{"formula": "Mn3Al2B", "sg": "P4132", "xc": "r²SCAN", "density [g/cm^3]": 5.27, "E_hull (compound itself excluded from the hull) [meV per atom]": 144, "E_coh per atom [eV/atom]": 4.07, "N(EF) [per eV per atom]": 0.51}
{"formula": "CsCe(BO3)(CO3)", "sg": "P2/c", "xc": "r2SCAN+rVV10", "density [g/cm^3]": 4.52, "E_coh per atom [eV/atom]": 6.18}